DFT results

When niobium monosulfide in Pnma is calculated with DFT (r2SCAN), the calculated electronic band gap is 0.00 eV.

We ran GW (G0W0@HSE06) on Ag₄Hg₃Sn₂Se₉ in P1 and found that its calculated electronic band gap is 1.26 eV.

When the (110) facet of NaMn₄N₄ in I4/m is calculated with DFT (r2SCAN), the electron work function is 2.90 eV.

We ran a learned potential, on a structure that the potential relaxed and DFT didn't on Li₈MgRh₂BeH₈ in P4mm and found that its volume of the MLFF-optimized structure without DFT optimization is 9.06 Å^3/atom, its MLFF formation energy E_form of the MLFF-optimised structure without DFT re-optimisation is -0.438 eV atom⁻¹ and its MLIP energy above competing phases (MLIP-relaxed structure, no DFT relaxation) is 52 meV per atom.

We ran r2SCAN+rVV10 on NiHfS₃ in P2₁/m and found that its ρ is 6.00 g/cc, its energy relative to the most stable decomposition products is 19 meV per atom and its cohesive energy Ec is 5.43 eV atom⁻¹.

We ran r2SCAN+rVV10 on Zn₂InO₄ in P-1 and found that its net magnetic moment μ is 0.00 μ_B/atom.

We ran r2SCAN+rVV10 on SiSe3 in P-1 and found that its calculated electronic band gap is 1.49 eV.

When Ti₄In₃B₂ in C2/m is calculated with DFT (r2SCAN), the cell volume per atom is 16.0 Å^3/atom.

We ran r2SCAN+rVV10 on Ti₂CO₂ in C2/m and found that its net magnetic moment μ is 0.00 μ_B/atom.

When Ti₂CO in R-3m is calculated with DFT (r2SCAN), the E_form is -1.96 eV atom⁻¹.

When BaZnW₂Te₆ in Cmcm is calculated with DFT (r2SCAN), the ρ is 6.79 g/cc, the energy relative to the most stable decomposition products is 265 meV per atom, the cohesive energy Ec is 3.65 eV atom⁻¹ and the density of states at the Fermi level is 0.42 per eV per atom.

We ran DFT (r2SCAN) on TiNbNi₂ in Pm and found that its E_form is -0.31 eV atom⁻¹.

Experiment gives Si3N4 (phase not stated) a mean surface energy of 1.8 J/m² (clean powder). We ran DFT (r2SCAN) on the (013) facet of silicon nitride in Imma (remark: may be polar) and found that its γ_surf is 2.57 J/m2.

We ran r2SCAN+rVV10 on BaMgCo₄P₄ in P4/mmm and found that its cell volume per atom is 15.1 Å^3/atom.

When Ca₂CoO₄ in Fddd is calculated with PBE0, the E_form is -2.17 eV atom⁻¹.

We ran r2SCAN+rVV10 on La₂VTe₅ in P2₁/m and found that its cell volume per atom is 30.9 Å^3/atom.